crystal; space group; method; volume-specific absorption cross-section σ_abs/V of a small sphere in H₂O (400–700 nm) [μm²/μm³]; volume-specific absorption cross-section σ_abs/V of a small sphere in H₂O (700–1350 nm) [μm²/μm³]
monoclinic PdAg₂Au₃; P2₁/m; DFT-r2SCAN; 26; 4.0
cubic La₆YTe₈; Fm3̄m; r²SCAN+rVV10; 9.4; 23